* TiWAl₆ in C2/m, +1.5% uniaxial strain along [010]: r2SCAN D(E) averaged from about 0.2 eV below to about 0.2 eV above EF 0.207 states/eV per atom, energy difference ΔE with respect to the unstrained lattice 2.066 meV/atom, stress along the uniaxial loading direction (positive for tension) 2.949 GPa
* Sn₄S₃Se₄Te in P3m1: LDA calculated VBM–CBM gap 0.00 eV
* ZnCdPbO₃ in P4mm: r2SCAN+rVV10 D(E) averaged from about 0.4 eV below to about 0.4 eV above EF 0.043 states/eV per atom
* Co2PdPtCu4 in P4mm: SevenNet-0 (machine-learned potential) formation energy from the elements 0.04 eV per atom